Simulation summary

- AuLa$_{8}$Ge$_{5}$ in I$\bar{4}$: r²SCAN cell volume per atom 29.4 Å³ per atom
- AlHfIr$_{2}$ in P4/mmm: r²SCAN optical dielectric constant (real part, 633 nm) 7.2, ε$_{2}$ at 633 nm 13
- CaNiMoO$_{9}$P$_{2}$ in Pnma: r2SCAN+U hole effective mass along b 1.3 m0, hole effective mass along the c axis 5.8 m0
- NaLi5Sn4 in R3m: r²SCAN mean Na Bader volume 10.4 Å³, mean Li Bader volume 4.3 Å³, mean Sn Bader volume 47.7 Å³